Simulation summary

When hcp Gd(10-11) (outermost layer Gd, subsurface Gd) is calculated with r2SCAN meta-GGA, the outer atoms move out from slab middle (Gd) is -0.06 Å.
When Zr on In's site in zinc-blende InSb in F-43m is calculated with r²SCAN+rVV10 with HSE06 band edges (remark: further charges may be stable), the transition level above valence band (+1/0) is 0.36 eV and the transition level below conduction band (+1/0) is 0.00 eV.
When Ba₃Al₂Ge₂(0 0 1) in Immm, No. 71 (outermost layer Ba, subsurface Ge) is calculated with r2SCAN meta-GGA, the outer atoms move out from slab middle (Ba) is 0.02 Å.
We ran r2SCAN meta-GGA on Ba₂IrO₆(0001) in P6₃mc, No. 186 (outermost layer BaO₃, subsurface Ir) and found that its work function is 4.84 eV.
We ran r²SCAN with HSE06 band edges on a Si vacancy defect in Mg₂GeSiN₄ in Pmn2₁, No. 31 (remark: further charges may be stable) and found that its unpaired electrons (charge -3) is 1 and its unpaired electrons (charge -4) is 0.00.
When Sr₃Pd₃Zn(0 0 1) in Cmcm, No. 63 (outermost layer a half-occupied layer of Zn, subsurface Pd) is calculated with r2SCAN meta-GGA, the work function is 3.11 eV.
When Ba₂CaTe₃(10-11) in P-3m1, No. 164 (outermost layer a half-occupied layer of Ca, subsurface Te) is calculated with r²SCAN+rVV10, the surface energy is 0.59 J/m2.
We ran r²SCAN+rVV10 with HSE06 band edges on substitutional Cl on the Se site in BiIn₂Se₄ in P4/nnc, No. 126 (remark: further charges may be stable) and found that its transition level above valence band (+1/-1) is 1.71 eV and its transition level below conduction band (+1/-1) is 0.58 eV.